Relaxed structures from a DFT study of Pt on Co's site at the basal ⟨a⟩ edge dislocation in Co (P63/mmc)

They can include metastable forms and reference structures, such as a clean host or a free molecule. Learned potentials proposed many of the starting structures, and made any amorphous part.

The defect in the dipole's cell (Co743Pt, net moment 1233.6 μB), relaxed in RPBE with the first 502 atoms held:
744
Lattice="39.1538 0 0 0.0682 24.4975 2.1788 0 0 8.7151" pbc="T T T"
Co 9.427 5.296 0.511
Co 12.111 5.293 0.528
Co 4.012 5.225 0.642
Co 6.728 5.303 0.561
Co 14.832 5.261 0.603
Co 38.115 0.956 0.746
Co 1.569 1.085 0.725
Co 4.181 1.202 0.7
Co 14.694 1.227 0.691
Co 6.795 1.272 0.68
Co 9.428 1.291 0.673
Co 12.07 1.279 0.676
Co 25.227 4.828 0.71
Co 27.77 4.785 0.712
Co 30.311 4.782 0.713
Co 32.853 4.818 0.712
Co 22.678 4.904 0.705
Co 35.397 4.888 0.71
Co 20.113 5.01 0.694
Co 37.952 4.985 0.704
Co 1.378 5.101 0.686
Co 17.511 5.135 0.667
Co 35.516 0.841 0.763
Co 5.88 9.446 0.857
Co 10.704 9.447 0.927
Co 8.297 9.457 0.914
Co 13.114 9.45 0.887
Co 8.098 3.301 1.234
Co 10.758 3.294 1.22
Co 2.815 3.167 1.345
Co 16.056 3.208 1.316
Co 5.452 3.277 1.287
Co 13.414 3.287 1.257
Co 31.605 2.765 1.446
Co 34.178 2.823 1.438
Co 36.756 2.914 1.421
Co 0.197 3.033 1.391
Co 18.688 3.068 1.37
Co 26.546 6.84 1.409
Co 29.05 6.818 1.407
Co 31.555 6.834 1.409
Co 24.046 6.899 1.417
Co 34.058 6.886 1.416
Co 21.556 6.989 1.432
Co 36.555 6.968 1.428
Co 39.034 7.077 1.449
Co 31.516 10.929 1.363
Co 33.972 10.98 1.388
Co 36.426 11.074 1.426
Co 36.335 15.195 1.408
Co 19.091 7.109 1.463
Co 2.326 7.209 1.496
Co 16.668 7.256 1.538
Co 38.873 11.199 1.466
Co 2.159 11.333 1.507
Co 16.831 11.371 1.524
Co 38.774 15.333 1.453
Co 2.073 15.455 1.482
Co 4.541 15.55 1.504
Co 7.018 15.61 1.521
Co 9.498 15.634 1.53
Co 11.977 15.621 1.527
Co 14.454 15.571 1.511
Co 4.726 7.351 1.606
Co 4.603 11.448 1.552
Co 7.053 11.51 1.598
Co 9.497 11.519 1.625
Co 11.937 11.513 1.614
Co 14.385 11.471 1.573
Co 7.105 7.394 1.748
Co 14.284 7.38 1.679
Co 9.499 7.357 1.81
Co 11.901 7.366 1.789
Co 8.084 5.301 2.708
Co 10.768 5.293 2.689
Co 13.466 5.29 2.739
Co 2.685 5.163 2.847
Co 16.184 5.202 2.819
Co 5.364 5.279 2.782
Co 24.104 8.946 2.848
Co 26.58 8.887 2.831
Co 29.059 8.865 2.824
Co 31.539 8.88 2.83
Co 34.017 8.931 2.846
Co 33.962 13.03 2.791
Co 36.408 13.135 2.837
Co 36.248 17.255 2.838
Co 36.815 0.895 2.934
Co 0.264 1.021 2.915
Co 2.875 1.147 2.892
Co 5.487 1.244 2.867
Co 16.001 1.18 2.883
Co 8.109 1.286 2.854
Co 10.75 1.288 2.852
Co 13.384 1.26 2.861
Co 26.499 4.802 2.89
Co 29.041 4.779 2.891
Co 31.582 4.795 2.891
Co 34.124 4.849 2.89
Co 23.953 4.862 2.887
Co 36.673 4.933 2.886
Co 0.084 5.042 2.875
Co 21.398 4.954 2.88
Co 18.818 5.07 2.862
Co 21.639 9.041 2.872
Co 36.488 9.019 2.867
Co 38.945 9.135 2.894
Co 19.189 9.169 2.905
Co 2.234 9.27 2.934
Co 38.848 13.268 2.879
Co 2.138 13.397 2.919
Co 38.682 17.392 2.898
Co 2 17.507 2.923
Co 4.494 17.596 2.936
Co 14.507 17.618 2.94
Co 6.996 17.656 2.944
Co 9.501 17.681 2.947
Co 12.005 17.668 2.946
Co 1.774 21.559 2.94
Co 4.356 21.657 2.92
Co 6.929 21.723 2.91
Co 12.077 21.736 2.91
Co 14.652 21.68 2.919
Co 9.502 21.751 2.907
Co 34.22 0.796 2.95
Co 16.754 9.315 2.956
Co 4.665 9.403 2.997
Co 14.325 9.43 3.032
Co 4.591 13.5 2.958
Co 14.402 13.522 2.971
Co 7.047 13.562 2.987
Co 9.499 13.581 2.998
Co 11.949 13.57 2.994
Co 35.703 21.3 3.024
Co 38.328 21.434 2.974
Co 9.501 9.449 3.107
Co 7.091 9.462 3.068
Co 11.908 9.45 3.091
Co 6.774 3.299 3.437
Co 9.428 3.297 3.399
Co 12.088 3.293 3.412
Co 1.503 3.099 3.549
Co 17.375 3.14 3.523
Co 4.133 3.23 3.496
Co 14.736 3.26 3.465
Co 32.892 2.789 3.622
Co 35.466 2.864 3.609
Co 38.051 2.971 3.586
Co 27.798 6.824 3.586
Co 30.302 6.821 3.586
Co 22.799 6.94 3.602
Co 25.295 6.865 3.591
Co 32.807 6.855 3.591
Co 35.308 6.923 3.6
Co 20.319 7.046 3.622
Co 37.798 7.02 3.615
Co 1.109 7.141 3.646
Co 32.744 10.949 3.552
Co 35.2 11.022 3.585
Co 37.65 11.134 3.625
Co 35.12 15.127 3.555
Co 37.553 15.265 3.612
Co 0.845 15.397 3.647
Co 3.142 19.59 3.646
Co 5.689 19.667 3.643
Co 8.231 19.712 3.642
Co 10.772 19.718 3.642
Co 13.314 19.685 3.644
Co 36.955 23.383 3.635
Co 0.411 23.512 3.613
Co 3.012 23.633 3.595
Co 5.606 23.722 3.579
Co 13.402 23.739 3.573
Co 15.998 23.662 3.589
Co 8.2 23.768 3.565
Co 10.802 23.773 3.561
Co 17.873 7.18 3.671
Co 3.531 7.281 3.721
Co 0.939 11.266 3.665
Co 18.051 11.304 3.68
Co 3.38 11.396 3.708
Co 15.61 11.429 3.727
Co 3.305 15.506 3.672
Co 5.779 15.585 3.692
Co 8.258 15.627 3.706
Co 10.738 15.632 3.709
Co 13.216 15.601 3.699
Co 37.147 19.369 3.677
Co 0.583 19.487 3.654
Co 34.343 23.275 3.661
Co 15.473 7.331 3.782
Co 5.828 11.487 3.755
Co 8.277 11.519 3.794
Co 10.717 11.517 3.803
Co 13.16 11.499 3.775
Co 5.916 7.396 3.861
Co 13.095 7.382 3.925
Co 8.299 7.373 3.97
Co 10.701 7.354 3.988
Co 6.728 5.302 4.919
Co 9.427 5.296 4.868
Co 12.111 5.294 4.886
Co 14.694 1.227 5.049
Co 6.795 1.272 5.037
Co 9.428 1.291 5.031
Co 12.07 1.279 5.034
Co 1.378 5.101 5.043
Co 17.511 5.135 5.024
Co 4.011 5.226 4.999
Co 14.831 5.261 4.96
Co 25.342 8.911 5.017
Co 27.82 8.871 5.004
Co 30.299 8.868 5.004
Co 32.779 8.901 5.016
Co 22.87 8.989 5.038
Co 35.254 8.971 5.035
Co 35.186 13.076 4.993
Co 37.628 13.2 5.037
Co 35.048 17.182 4.961
Co 35.516 0.841 5.121
Co 38.115 0.956 5.104
Co 1.569 1.085 5.083
Co 4.181 1.202 5.058
Co 25.227 4.828 5.067
Co 27.77 4.785 5.07
Co 30.311 4.782 5.07
Co 32.853 4.818 5.07
Co 22.678 4.904 5.063
Co 35.397 4.888 5.068
Co 20.113 5.01 5.052
Co 37.952 4.985 5.061
Co 20.412 9.102 5.065
Co 37.719 9.074 5.058
Co 1.014 9.201 5.09
Co 17.97 9.241 5.106
Co 3.45 9.34 5.14
Co 0.915 13.334 5.078
Co 3.363 13.453 5.117
Co 15.628 13.481 5.131
Co 37.459 17.326 5.054
Co 0.76 17.452 5.092
Co 3.245 17.555 5.109
Co 5.744 17.63 5.119
Co 13.257 17.647 5.123
Co 8.248 17.673 5.125
Co 10.753 17.679 5.126
Co 0.477 21.499 5.134
Co 3.067 21.612 5.108
Co 5.642 21.695 5.093
Co 8.215 21.742 5.087
Co 10.789 21.749 5.087
Co 13.364 21.713 5.092
Co 5.88 9.446 5.214
Co 15.539 9.382 5.171
Co 13.114 9.45 5.245
Co 5.819 13.536 5.153
Co 8.274 13.576 5.174
Co 10.724 13.579 5.176
Co 13.175 13.552 5.164
Co 37.018 21.367 5.176
Co 10.704 9.447 5.285
Co 8.297 9.457 5.272
Co 5.452 3.278 5.645
Co 8.099 3.301 5.591
Co 10.759 3.294 5.577
Co 13.414 3.287 5.615
Co 0.197 3.033 5.748
Co 18.688 3.068 5.727
Co 2.815 3.167 5.703
Co 16.056 3.208 5.674
Co 31.516 10.929 5.72
Co 33.972 10.98 5.746
Co 6.902 23.75 5.75
Co 9.5 23.775 5.739
Co 12.103 23.761 5.744
Co 31.605 2.765 5.803
Co 34.178 2.823 5.795
Co 36.756 2.914 5.778
Co 26.546 6.84 5.767
Co 29.05 6.818 5.765
Co 31.555 6.834 5.767
Co 24.046 6.899 5.774
Co 34.058 6.886 5.774
Co 21.556 6.989 5.789
Co 36.555 6.968 5.786
Co 19.091 7.109 5.82
Co 39.034 7.077 5.806
Co 36.426 11.074 5.784
Co 38.873 11.199 5.823
Co 36.335 15.195 5.766
Co 38.774 15.333 5.81
Co 2.073 15.455 5.839
Co 38.447 19.429 5.842
Co 1.865 19.542 5.828
Co 4.416 19.633 5.823
Co 6.96 19.694 5.821
Co 9.501 19.72 5.82
Co 12.043 19.706 5.822
Co 14.587 19.655 5.824
Co 35.649 23.324 5.827
Co 38.261 23.447 5.803
Co 1.712 23.575 5.783
Co 4.309 23.683 5.766
Co 14.7 23.706 5.76
Co 2.326 7.209 5.854
Co 16.668 7.256 5.895
Co 2.159 11.333 5.865
Co 4.603 11.448 5.91
Co 16.831 11.371 5.882
Co 14.385 11.471 5.93
Co 4.541 15.55 5.861
Co 7.018 15.61 5.879
Co 9.498 15.634 5.888
Co 11.977 15.621 5.884
Co 14.454 15.571 5.869
Co 35.831 19.305 5.878
Co 4.726 7.352 5.964
Co 14.284 7.38 6.036
Co 7.053 11.51 5.956
Co 9.497 11.519 5.982
Co 11.937 11.513 5.972
Co 7.105 7.393 6.106
Co 11.901 7.366 6.147
Co 9.498 7.357 6.167
Co 10.768 5.293 7.047
Co 5.364 5.28 7.14
Co 8.084 5.301 7.065
Co 13.467 5.29 7.097
Co 33.962 13.03 7.148
Co 2.875 1.147 7.249
Co 5.487 1.244 7.225
Co 16.001 1.18 7.24
Co 8.109 1.286 7.211
Co 10.75 1.288 7.21
Co 13.385 1.26 7.218
Co 26.499 4.802 7.247
Co 29.041 4.779 7.249
Co 31.582 4.795 7.249
Co 34.124 4.849 7.248
Co 23.953 4.862 7.244
Co 36.673 4.933 7.244
Co 0.084 5.042 7.233
Co 21.398 4.954 7.237
Co 18.818 5.07 7.22
Co 2.685 5.163 7.205
Co 16.184 5.202 7.176
Co 24.104 8.946 7.205
Co 26.58 8.887 7.188
Co 29.059 8.865 7.181
Co 31.539 8.88 7.188
Co 34.017 8.931 7.204
Co 21.639 9.041 7.229
Co 36.488 9.019 7.225
Co 36.408 13.135 7.194
Co 38.848 13.268 7.237
Co 36.248 17.255 7.195
Co 34.22 0.796 7.308
Co 36.815 0.895 7.292
Co 0.264 1.021 7.273
Co 38.945 9.135 7.252
Co 19.189 9.169 7.262
Co 2.234 9.27 7.291
Co 16.754 9.314 7.314
Co 2.138 13.397 7.276
Co 4.591 13.5 7.315
Co 14.402 13.522 7.328
Co 7.047 13.562 7.345
Co 38.682 17.392 7.256
Co 2 17.507 7.28
Co 4.494 17.596 7.293
Co 14.507 17.618 7.297
Co 6.996 17.656 7.302
Co 9.501 17.681 7.305
Co 12.005 17.668 7.304
Co 38.328 21.434 7.332
Co 1.774 21.558 7.298
Co 4.356 21.658 7.278
Co 6.929 21.723 7.268
Co 12.077 21.736 7.267
Co 14.652 21.68 7.276
Co 9.502 21.751 7.265
Co 4.665 9.403 7.354
Co 14.325 9.43 7.389
Co 7.091 9.461 7.426
Co 11.908 9.45 7.449
Co 9.499 13.581 7.356
Co 11.949 13.57 7.351
Co 35.703 21.3 7.382
Co 9.501 9.449 7.464
Co 6.773 3.299 7.794
Co 9.428 3.296 7.756
Co 12.088 3.293 7.769
Co 14.736 3.26 7.823
Co 38.051 2.971 7.944
Co 1.503 3.099 7.906
Co 17.375 3.14 7.881
Co 4.133 3.23 7.853
Co 27.798 6.824 7.944
Co 30.302 6.821 7.944
Co 25.295 6.865 7.948
Co 32.807 6.855 7.948
Co 32.744 10.949 7.909
Co 35.2 11.022 7.943
Co 35.12 15.127 7.912
Co 5.605 23.722 7.937
Co 13.402 23.739 7.93
Co 15.998 23.662 7.947
Co 8.2 23.768 7.922
Co 10.802 23.773 7.919
Co 32.892 2.789 7.979
Co 35.466 2.864 7.967
Co 22.799 6.94 7.959
Co 35.308 6.923 7.958
Co 20.319 7.046 7.98
Co 37.798 7.02 7.973
Co 1.109 7.141 8.003
Co 17.873 7.18 8.028
Co 37.65 11.134 7.982
Co 0.939 11.266 8.022
Co 18.051 11.304 8.037
Co 37.553 15.265 7.969
Co 0.845 15.397 8.005
Co 3.305 15.506 8.03
Co 5.779 15.585 8.049
Co 37.147 19.368 8.035
Co 0.583 19.487 8.012
Co 3.142 19.59 8.003
Co 5.689 19.667 8
Co 8.231 19.712 7.999
Co 10.772 19.718 8
Co 13.314 19.685 8.001
Co 34.343 23.275 8.018
Co 36.955 23.383 7.993
Co 0.411 23.512 7.971
Co 3.012 23.633 7.953
Co 3.531 7.281 8.078
Co 15.473 7.33 8.139
Co 3.38 11.396 8.066
Co 15.61 11.429 8.085
Co 5.828 11.487 8.112
Co 13.16 11.5 8.132
Co 8.258 15.627 8.063
Co 10.738 15.632 8.067
Co 13.216 15.601 8.056
Co 5.916 7.397 8.218
Co 8.276 11.519 8.152
Co 10.717 11.517 8.16
Co 8.298 7.372 8.327
Co 10.701 7.354 8.346
Co 13.095 7.382 8.282
Co 35.186 13.076 9.35
Co 35.048 17.182 9.318
Co 25.342 8.911 9.374
Co 27.82 8.871 9.362
Co 30.299 8.868 9.361
Co 32.779 8.901 9.373
Co 22.87 8.989 9.395
Co 35.254 8.971 9.392
Co 20.412 9.102 9.423
Co 37.719 9.074 9.416
Co 1.014 9.201 9.448
Co 37.628 13.2 9.395
Co 0.915 13.334 9.435
Co 37.459 17.326 9.411
Co 0.76 17.452 9.449
Co 5.642 21.695 9.45
Co 8.215 21.742 9.444
Co 10.789 21.749 9.444
Co 13.364 21.713 9.449
Co 17.97 9.241 9.464
Co 3.45 9.34 9.498
Co 15.539 9.382 9.529
Co 3.363 13.453 9.475
Co 5.819 13.536 9.511
Co 15.628 13.481 9.489
Co 8.274 13.576 9.531
Co 10.724 13.579 9.534
Co 13.175 13.551 9.521
Co 3.245 17.555 9.466
Co 5.744 17.63 9.477
Co 13.257 17.647 9.48
Co 8.248 17.673 9.482
Co 10.753 17.679 9.484
Co 37.018 21.367 9.533
Co 0.477 21.499 9.492
Co 3.066 21.612 9.465
Co 1.712 23.575 10.14
Co 4.309 23.683 10.124
Co 6.902 23.75 10.108
Co 14.7 23.706 10.117
Co 9.5 23.776 10.097
Co 12.103 23.761 10.102
Co 35.831 19.305 10.236
Co 38.447 19.429 10.2
Co 1.865 19.542 10.185
Co 4.416 19.632 10.18
Co 6.96 19.694 10.178
Co 9.501 19.72 10.178
Co 12.043 19.706 10.179
Co 14.587 19.655 10.181
Co 35.649 23.324 10.184
Co 38.261 23.447 10.16
Co 19.922 0.99 0.741
Co 17.307 1.122 0.717
Co 27.726 0.737 0.792
Co 30.33 0.73 0.791
Co 25.126 0.778 0.778
Co 32.925 0.763 0.779
Co 22.528 0.869 0.761
Co 24.244 15.05 1.343
Co 23.881 2.839 1.431
Co 26.457 2.774 1.443
Co 29.032 2.75 1.447
Co 21.294 2.941 1.408
Co 26.616 10.932 1.365
Co 29.067 10.916 1.357
Co 24.161 10.992 1.392
Co 21.71 11.096 1.435
Co 21.823 15.231 1.415
Co 19.269 11.235 1.478
Co 19.38 15.366 1.46
Co 16.924 15.484 1.488
Co 29.081 17.142 2.544
Co 26.678 17.12 2.592
Co 31.479 17.115 2.584
Co 29.071 12.979 2.729
Co 31.513 12.982 2.747
Co 24.285 17.034 2.748
Co 33.858 17.119 2.711
Co 24.179 13.034 2.799
Co 26.63 12.977 2.752
Co 21.733 13.156 2.839
Co 23.828 0.816 2.948
Co 21.225 0.926 2.929
Co 18.615 1.057 2.908
Co 19.297 13.301 2.888
Co 16.854 13.429 2.931
Co 21.908 17.287 2.851
Co 19.473 17.423 2.902
Co 17 17.534 2.926
Co 17.229 21.589 2.934
Co 26.425 0.749 2.966
Co 29.028 0.728 2.973
Co 31.628 0.74 2.965
Co 22.447 21.329 3.024
Co 19.824 21.469 2.965
Co 27.774 21.218 3.13
Co 30.422 21.203 3.125
Co 33.068 21.209 3.08
Co 25.105 21.254 3.118
Co 27.874 15.047 3.434
Co 30.28 15.045 3.434
Co 27.843 10.919 3.538
Co 30.291 10.919 3.537
Co 25.464 15.036 3.494
Co 32.692 15.041 3.482
Co 25.169 2.802 3.617
Co 27.744 2.757 3.624
Co 30.32 2.753 3.626
Co 22.589 2.885 3.599
Co 19.994 3.003 3.569
Co 22.933 11.039 3.592
Co 25.388 10.957 3.555
Co 20.488 11.163 3.636
Co 23.019 15.125 3.572
Co 20.597 15.296 3.619
Co 15.858 19.615 3.647
Co 21.207 23.416 3.626
Co 18.597 23.548 3.606
Co 18.152 15.429 3.654
Co 15.69 15.532 3.679
Co 34.493 19.244 3.731
Co 20.992 19.399 3.67
Co 18.411 19.518 3.653
Co 26.456 23.231 3.675
Co 29.097 23.217 3.682
Co 31.73 23.221 3.678
Co 23.824 23.294 3.653
Co 23.634 19.242 3.772
Co 26.45 19.215 3.85
Co 29.1 19.204 3.846
Co 31.777 19.196 3.811
Co 27.881 17.133 4.732
Co 30.284 17.134 4.732
Co 25.491 17.118 4.822
Co 32.67 17.099 4.817
Co 27.852 12.978 4.913
Co 30.291 12.979 4.912
Co 32.737 12.998 4.946
Co 25.403 13.001 4.955
Co 22.956 13.089 5.002
Co 20.517 13.23 5.043
Co 23.104 17.187 4.984
Co 27.727 0.733 5.149
Co 30.329 0.728 5.149
Co 25.126 0.777 5.134
Co 32.925 0.763 5.137
Co 22.526 0.867 5.116
Co 19.92 0.991 5.097
Co 17.307 1.123 5.074
Co 18.076 13.368 5.089
Co 20.695 17.357 5.063
Co 18.239 17.482 5.096
Co 15.755 17.579 5.113
Co 18.522 21.533 5.126
Co 15.938 21.639 5.103
Co 34.386 21.243 5.23
Co 23.767 21.262 5.235
Co 21.129 21.4 5.166
Co 26.436 21.213 5.3
Co 29.093 21.205 5.31
Co 31.748 21.199 5.285
Co 26.669 15.035 5.629
Co 29.076 15.05 5.607
Co 31.484 15.038 5.632
Co 26.616 10.931 5.72
Co 29.066 10.917 5.714
Co 24.161 10.991 5.749
Co 24.246 15.089 5.704
Co 33.905 15.071 5.696
Co 29.032 2.749 5.804
Co 23.881 2.838 5.788
Co 26.457 2.774 5.8
Co 21.294 2.941 5.765
Co 21.709 11.098 5.793
Co 19.269 11.234 5.837
Co 21.812 15.217 5.778
Co 19.376 15.364 5.818
Co 16.923 15.484 5.847
Co 19.696 19.461 5.837
Co 17.132 19.57 5.827
Co 33.039 23.241 5.85
Co 25.136 23.254 5.842
Co 22.515 23.354 5.815
Co 19.9 23.482 5.794
Co 17.295 23.61 5.776
Co 25.025 19.225 5.946
Co 22.293 19.33 5.866
Co 27.773 23.219 5.857
Co 30.414 23.212 5.859
Co 27.765 19.2 6.016
Co 30.432 19.201 6.016
Co 33.135 19.204 5.952
Co 26.692 17.103 6.933
Co 29.086 17.146 6.903
Co 31.482 17.114 6.941
Co 26.635 12.976 7.105
Co 29.073 12.979 7.086
Co 31.513 12.982 7.105
Co 33.858 17.119 7.068
Co 24.316 17.153 7.08
Co 24.174 13.036 7.153
Co 21.735 13.161 7.202
Co 19.298 13.301 7.245
Co 21.916 17.283 7.211
Co 29.03 0.729 7.329
Co 31.628 0.741 7.323
Co 23.826 0.816 7.304
Co 26.426 0.75 7.32
Co 21.224 0.928 7.286
Co 18.615 1.058 7.265
Co 16.854 13.429 7.289
Co 19.476 17.424 7.262
Co 17 17.534 7.284
Co 19.819 21.472 7.322
Co 17.228 21.59 7.291
Co 25.1 21.225 7.434
Co 33.068 21.209 7.438
Co 22.432 21.344 7.365
Co 27.767 21.207 7.481
Co 30.423 21.203 7.482
Co 25.46 15.017 7.826
Co 27.873 15.044 7.795
Co 30.28 15.045 7.791
Co 32.692 15.041 7.84
Co 19.994 3.003 7.927
Co 27.842 10.919 7.895
Co 30.291 10.919 7.894
Co 22.934 11.038 7.949
Co 25.388 10.955 7.911
Co 23.036 15.158 7.922
Co 25.169 2.8 7.974
Co 27.745 2.757 7.982
Co 30.32 2.754 7.983
Co 22.589 2.886 7.957
Co 20.489 11.165 7.994
Co 20.6 15.296 7.978
Co 18.153 15.428 8.012
Co 15.691 15.532 8.037
Co 23.583 19.291 8.031
Co 20.984 19.402 8.028
Co 18.409 19.518 8.01
Co 15.858 19.615 8.004
Co 26.453 23.229 8.028
Co 29.093 23.212 8.039
Co 31.729 23.221 8.035
Co 23.824 23.298 8.005
Co 21.204 23.42 7.985
Co 18.596 23.549 7.963
Co 26.437 19.192 8.126
Co 34.494 19.244 8.089
Co 29.098 19.205 8.206
Co 31.777 19.196 8.168
Co 27.89 17.143 9.092
Co 30.288 17.134 9.091
Co 25.525 16.985 9.159
Co 32.671 17.099 9.175
Co 25.408 12.996 9.307
Co 27.855 12.973 9.269
Co 30.293 12.978 9.27
Co 32.737 12.998 9.304
Co 23.136 17.226 9.334
Co 22.951 13.087 9.352
Co 20.516 13.233 9.403
Co 18.077 13.369 9.446
Co 20.706 17.358 9.418
Co 18.243 17.482 9.453
Co 15.755 17.579 9.47
Co 21.126 21.407 9.523
Co 18.522 21.533 9.484
Co 15.938 21.639 9.461
Co 26.456 21.243 9.626
Co 31.747 21.2 9.642
Co 34.386 21.243 9.588
Co 23.743 21.31 9.566
Co 29.098 21.21 9.667
Co 26.677 15.022 10
Co 29.079 15.049 9.963
Co 31.486 15.038 9.99
Co 33.906 15.071 10.054
Co 17.295 23.61 10.134
Co 22.281 19.343 10.219
Co 19.694 19.462 10.197
Co 17.133 19.57 10.185
Co 27.776 23.221 10.217
Co 30.415 23.214 10.218
Co 33.039 23.241 10.207
Co 25.138 23.262 10.2
Co 22.51 23.356 10.18
Co 19.898 23.485 10.153
Pt 25.004 19.188 10.29
Co 33.134 19.204 10.309
Co 27.773 19.213 10.375
Co 30.432 19.201 10.374
